Simulation summary

KTa0.5Nb0.5O3/AgNbO3 on KTa0.5Nb0.5O3(001) was studied in a dielectric-dependent hybrid + spin-orbit coupling (remark: this method failed a lab check: barrier for electrons), where its conduction band discontinuity ΔE_c (positive if higher in AgNbO₃) equals -0.287 eV.